Computed values

Task: estimate the LDA on r²SCAN+rVV10 geometries result for a free-standing (011) film of 8 cation layers cut from monoclinic (P21/c) HfO2 (with 1 H2O taken up on each face per 37 Å² cell) (remark: the same calculation in r2SCAN+rVV10 missed its lab check).
Answer: E_surf (mean of both faces, relative to the crystal and free H2O at 0 K) 0.77 J/m2 and total-energy change on adsorption per H2O added to the pristine slab (negative if stabilizing) -2.468 eV

Q: What does LDA on r²SCAN+rVV10 geometries give for a free-standing (101) film of 5 cation layers cut from tetragonal (P42/nmc) Hf0.5Zr0.5O2 (indexed on a 3.6 × 3.6 × 5.2 Å cell, Hf and Zr in alternate planes, with 4 × (O added as a peroxide) on each face per 45 Å² cell) (remark: not checked against measurements; it may have no barrier to the lower form; only metastable)?
A: The E_surf (mean of both faces, relative to the crystal and free O2 at 0 K) is 1.62 J/m2, the E_form from bulk monoclinic P21/c and free molecular O2 at 0 K is 539.4 meV per cation, the E_ads per O bound as peroxide (vs. bare film + O2, negative if favorable) is 0.121 eV and the abs(E_vac(top face) − E_vac(bottom face)) is 0.42 eV.

Task: estimate the one-shot HSE06 on r²SCAN+rVV10 orbitals and geometries result for a nonpolar o-phase (Pbcn) ZrO2 (011) film with 8 layers of metal ions and vacuum on both sides (orientation given for a 5.0 × 5.6 × 5.2 Å bulk cell, each surface carrying 3 adsorbed H2O per 38 Å²) (remark: the same calculation in r2SCAN+rVV10 missed its lab check; the Pbcn crystal isn't quite a minimum).
Answer: E_surf (mean of both faces, relative to the crystal and free H2O at 0 K) -0.05 J/m2